DFT results

* a 4-atom Au cluster on TiN(111), with a full layer of NH in the places of the next N, lowest form found, unreacted with the surface: DFT-PBEsol (remark: the same calculation in r2SCAN+rVV10 missed its lab check; a larger cell may hold a lower, longer shape; an idealized termination) average adatom–adatom binding energy per atom of the cluster, isolated-adatom reference (positive = attractive) 0.57 eV, energy to remove one atom from the cluster as an isolated adatom 0.71 eV, formation energy per atom relative to the bulk metal 1.44 eV, binding energy per atom relative to free atoms (positive = bound) 2.29 eV, reaction energy for dissociation into adsorbed fragments of 2 and 2 atoms 0.94 eV
* 2-atom Ru cluster on H-passivated Si(110) with one H per surface Si atom, lowest-energy isomer located, incl. any surface reaction: rev-vdW-DF2 (remark: the same calculation in r2SCAN+rVV10 missed its lab check; it reacts with the surface, and a lower structure may well be missing) average adatom–adatom binding energy per atom of the cluster, isolated-adatom reference (positive = attractive) 0.54 eV, formation energy per atom relative to the bulk metal 1.70 eV, binding energy per atom relative to free atoms (positive = bound) 5.46 eV